RPBE run on the Σ9 (114) twin boundary in B20 CoSi (remark: not checked against measurements) finished: work of separation = 2.73 J/m²